Simulation summary

Formula; Space group; Method; Result
KIBr4; I4/mcm, No. 140; r2SCAN+rVV10; "quadrupole coupling size (I) 2706 MHz; highest NQR line (I) 812 MHz; field gradient Vzz (Br) 52.2 ×10²¹ V/m²; field gradient's asymmetry (Br) 0.05; quadrupole coupling size (Br) 390 MHz; highest NQR line (Br) 195 MHz"
ZrNiRhCu; Pmmm, No. 47; DFT-r2SCAN; "quadrupole coupling size (Cu) 14.3 MHz; highest NQR line (Cu) 7.84 MHz"
SrPd2Sn; Pnma, No. 62; DFT-r2SCAN; "quadrupole coupling size (Pd) 108 MHz; highest NQR line (Pd) 29.2 MHz; field gradient Vzz (Sn) 9.97 ×10²¹ V/m²; field gradient's asymmetry (Sn) 0.48"
BaCuAuP; P4/nmm, No. 129; DFT-r2SCAN; "quadrupole coupling size (Cu) 8.05 MHz; highest NQR line (Cu) 4.02 MHz; field gradient Vzz (P) -1.27 ×10²¹ V/m²; field gradient's asymmetry (P) 0.00"
RbLiCrO4; P31c, No. 159; DFT-r2SCAN; "quadrupole coupling size (Li) 0.031 MHz; highest NQR line (Li) 0.015 MHz; field gradient Vzz (Cr) 0.58 ×10²¹ V/m²; field gradient's asymmetry (Cr) 0.00; quadrupole coupling size (Cr) 2.10 MHz; highest NQR line (Cr) 1.05 MHz"
RbBS2O8; P4/ncc, No. 130; DFT-r2SCAN; "quadrupole coupling size (B) 0.172 MHz; highest NQR line (B) 0.086 MHz; field gradient Vzz (S) -7.00 ×10²¹ V/m²; field gradient's asymmetry (S) 0.79; quadrupole coupling size (S) 11.7 MHz; highest NQR line (S) 6.45 MHz"
CaMgZn; P4/nmm, No. 129; DFT-r2SCAN; "quadrupole coupling size (Mg) 0.665 MHz; highest NQR line (Mg) 0.199 MHz; field gradient Vzz (Zn) -0.49 ×10²¹ V/m²; field gradient's asymmetry (Zn) 0.00; quadrupole coupling size (Zn) 1.46 MHz; highest NQR line (Zn) 0.438 MHz"
LaPt3B; P4mm; DFT-r2SCAN; "quadrupole coupling size (B) 0.605 MHz; highest NQR line (B) 0.303 MHz"
Mg2Ni5B2As; P4/mbm, No. 127; DFT-r2SCAN; "quadrupole coupling size (B) 0.515 MHz; highest NQR line (B) 0.265 MHz; field gradient Vzz (As) 5.87 ×10²¹ V/m²; field gradient's asymmetry (As) 0.00; quadrupole coupling size (As) 44.1 MHz; highest NQR line (As) 22.1 MHz"
Na8OBr3Cl3; R-3m; r2SCAN+rVV10; "quadrupole coupling size (Br) 25.9 MHz; highest NQR line (Br) 14.7 MHz; field gradient Vzz (Cl) 1.01 ×10²¹ V/m²; field gradient's asymmetry (Cl) 0.75; quadrupole coupling size (Cl) 2.00 MHz; highest NQR line (Cl) 1.09 MHz"
ZrOSe; P4/nmm, No. 129; DFT-r2SCAN; "quadrupole coupling size (O) 1.01 MHz; highest NQR line (O) 0.304 MHz; field gradient Vzz (Se) -1.06 ×10²¹ V/m²; field gradient's asymmetry (Se) 0.00"
CaGa2Se2S2; Cccm, No. 66; DFT-r2SCAN; "quadrupole coupling size (S) 14.5 MHz; highest NQR line (S) 7.60 MHz"